Computed values

dicalcium ferrite (Ca$_2$Fe$_2$O$_5$) [Ima2]
functional: r2SCAN+U
electron effective mass: 15.00 m_0

Gd$_6$BCl$_{12}$ [R$\bar{3}$]
functional: r2SCAN+rVV10
electron effective mass: 1.60 m_0

Lu$_2$MgFeO$_6$ [P$\bar{1}$]
functional: r2SCAN+U
electron effective mass: 4.90 m_0

SrZn$_2$O$_3$ [Immm]
functional: r2SCAN
electron effective mass: 0.31 m_0

YBi(PO4)2 [I-4m2]
functional: r2SCAN
electron effective mass: 1.20 m_0

PbAcO2F [P21/m]
functional: r2SCAN
electron effective mass: 0.82 m_0

HgCdAsBr [Pmma]
functional: r2SCAN+rVV10
electron effective mass: 0.19 m_0

C12H7ClFN3 [P-1]
functional: r2SCAN+rVV10
electron effective mass: 6.80 m_0

antimony monohydride (SbH) [C2/m]
functional: r2SCAN+rVV10
electron effective mass: 0.34 m_0

C8H8O3 [P-1]
functional: r2SCAN+rVV10
electron effective mass: 6.80 m_0

cubic GaV$_4$Se$_8$
functional: HSE06
electron effective mass: 4.40 m_0

LaTiTaO$_6$ [C2]
functional: r2SCAN
electron effective mass: 7.70 m_0

RbAlBr$_6$ [P1]
functional: r2SCAN+rVV10
electron effective mass: 1.60 m_0

Sr2Zn(OH)6 [P21/c]
functional: r2SCAN
electron effective mass: 0.42 m_0

Cs2GaLiP2 [Ibam]
functional: r2SCAN+rVV10
electron effective mass: 0.70 m_0

Mn$_{13}$Cr$_3$O$_{32}$ [C2/m]
functional: r2SCAN+U
electron effective mass: 8.30 m_0

Nb$_3$IBr$_7$ [P3m1]
functional: r2SCAN+rVV10
electron effective mass: 6.90 m_0

KUCl$_4$ [C2/c]
functional: r2SCAN+U
electron effective mass: 0.33 m_0

RbSrTiF$_6$ [Imma]
functional: r2SCAN+U
electron effective mass: 12.00 m_0

lithium tellurite (Li$_2$TeO$_3$) [P$\bar{1}$]
functional: r2SCAN+rVV10
electron effective mass: 1.00 m_0

K$_2$HgO$_2$ [I4/mmm]
functional: r2SCAN
electron effective mass: 1.00 m_0

FrRbCu$_2$Te$_2$ [Cm]
functional: r2SCAN+rVV10
electron effective mass: 0.28 m_0

Cs$_2$BaPbF$_6$ [Fm$\bar{3}$m]
functional: r2SCAN
electron effective mass: 0.94 m_0

Ba$_2$TaN$_3$ [Cmcm]
functional: r2SCAN
electron effective mass: 0.68 m_0

niobium dioxide chloride (NbO$_2$Cl) [Pnma]
functional: r2SCAN+rVV10
electron effective mass: 0.90 m_0

Rb$_2$SiBr$_6$ [Fm$\bar{3}$m]
functional: r2SCAN+rVV10
electron effective mass: 0.41 m_0

Yb2O2(SO4) [C2/c]
functional: r2SCAN
electron effective mass: 14.00 m_0

RbZn$_2$MnCl$_8$ [P$\bar{1}$]
functional: r2SCAN+U+rVV10
electron effective mass: 3.20 m_0

C$_{15}$H$_{14}$O$_7$ [P2$_1$]
functional: r2SCAN+rVV10
electron effective mass: 22.00 m_0

AgGaGeO$_4$ [I$\bar{4}$]
functional: r2SCAN
electron effective mass: 0.35 m_0

Na$_3$Cr$_3$GeSe$_8$ [R$\bar{3}$m]
functional: r2SCAN
electron effective mass: 0.47 m_0

RbCd(CO$_3$)F [P$\bar{6}$m2]
functional: r2SCAN
electron effective mass: 0.44 m_0